DFT results

| crystal | system | method | remark | O 1s XPS binding energy shift vs. the mean over O atoms in the defect-free film [eV] |
|---|---|---|---|---|
| amorphous In-Ga-Zn-O (In:Ga:Zn = 2:1:2) | O atom (neighbours Ga at 1.86 Å (which has 5 O), Zn at 1.96 Å (4 O), In at 2.02 Å (5 O); 2.5 Å from the defect) at interstitial H (charge -1; as H on metal; nearest metals Zn at 1.7 Å, Zn at 1.7 Å, In at 2.7 Å, In at 3.2 Å and Zn at 3.4 Å) | r2SCAN ΔSCF | not checked against measurements; a learned potential made the glass; usually not the lowest form at this charge; without the cell's charged background, about 0.2 eV higher per unit of positive charge | -0.82 |